| crystal | symmetry | case | method | surface energy [J/m2] |
|---|---|---|---|---|
| ZrMnNi | Amm2 | (311) surface | DFT-r2SCAN | 2.0 |
| Bi2Cd2Na4O | I4/mmm | (103) facet | r²SCAN+rVV10 | 0.5 |